GaAs (gallium arsenide) [F-43m, cubic], 90° Shockley partial dislocation, Burgers vector 1/6⟨112⟩, line along ⟨110⟩, glide plane (111), core structure: glide set, with the single-period reconstruction, dipole array with cores 20 Å apart
functional: r2SCAN meta-GGA
remark: not checked against measurements
prelogarithmic elastic factor: 0.165 eV/Å
excess volume per unit length (mean of the As and Ga cores): 0.1 Å³/Å

Ge (germanium) [Fd-3m, cubic], negative Frank partial dislocation, Burgers vector 1/3⟨111⟩, line along ⟨110⟩, fault plane (111), core structure: 5/7 ring, with every atom fourfold, dipole array with cores 17 Å apart
functional: r2SCAN meta-GGA
remark: not checked against measurements
prelogarithmic elastic factor: 0.376 eV/Å
excess volume per unit length: 2.0 Å³/Å

ZnO [P63mc], basal 90° Shockley partial, Burgers vector 1/3⟨1-100⟩, line along ⟨11-20⟩, glide plane (0001), lowest core structure found, dipole array with cores 15 Å apart
functional: r2SCAN meta-GGA
remark: not checked against measurements
prelogarithmic elastic factor: 0.120 eV/Å
excess volume per unit length (mean of the O and Zn cores): 0.5 Å³/Å

InN (indium nitride) [P63mc, hexagonal], TSD with Burgers vector 1c, Burgers vector [0001], line along [0001], core structure: double 6 ring, with its middle columns unbonded, dipole array with cores 21 Å apart
functional: r2SCAN meta-GGA
remark: not checked against measurements
prelogarithmic elastic factor: 0.824 eV/Å
excess volume per unit length: -0.6 Å³/Å

ZnSe (zinc selenide) [F-43m, cubic], negative Frank partial dislocation, partial with b = 1/3⟨111⟩ bounding a (111) stacking fault, ξ ∥ ⟨110⟩, lowest-energy core of those found, dipole supercell with cores 17 Å apart
functional: r2SCAN meta-GGA
remark: not checked against measurements
prelogarithmic elastic factor: 0.240 eV/Å
excess volume per unit length (mean of the Se and Zn cores): 3.8 Å³/Å

ZnS [F-43m], 90° Shockley partial, Burgers vector 1/6⟨112⟩, line along ⟨110⟩, glide plane (111), lowest core structure found, dipole array with cores 18 Å apart
functional: r2SCAN meta-GGA
remark: not checked against measurements
prelogarithmic elastic factor: 0.125 eV/Å
excess volume per unit length (mean of the S and Zn cores): 1.5 Å³/Å

GaP (gallium phosphide) [F-43m, cubic], negative Frank partial dislocation, Burgers vector 1/3⟨111⟩, line along ⟨110⟩, fault plane (111), core structure: 5/7 ring, with every atom fourfold, dipole array with cores 16 Å apart
functional: r2SCAN meta-GGA
remark: not checked against measurements
prelogarithmic elastic factor: 0.384 eV/Å
excess volume per unit length (mean of the Ga and P cores): 1.5 Å³/Å

GaN (gallium nitride) [P63mc, hexagonal], basal Shockley partial with an angle of 30° between its Burgers vector and line direction, Burgers vector 1/3⟨1-100⟩, line along ⟨11-20⟩, glide plane (0001), core structure: Ga core: glide set, with its core atoms paired along the line; N core: glide set, unreconstructed, dipole array with cores 15 Å apart
functional: r2SCAN meta-GGA
remark: not checked against measurements
prelogarithmic elastic factor: 0.198 eV/Å
excess volume per unit length (mean of the Ga and N cores): 1.3 Å³/Å

InAs [F-43m], perfect screw dislocation, Burgers vector 1/2⟨110⟩, line along ⟨110⟩, core structure: shuffle set, in the middle of a six-membered ring, dipole array with cores 21 Å apart
functional: r2SCAN meta-GGA
remark: not checked against measurements
prelogarithmic elastic factor: 0.249 eV/Å
excess volume per unit length: 0.5 Å³/Å